| Formula | Space group | Method | Remark | Mean electron effective mass [electron masses] |
|---|---|---|---|---|
| Ba2Ca2SbBiS | I4mm | TASK | - | 0.31 |
| Ca2SnTe3 | P-3m1 | r²SCAN | doubtful | 0.26 |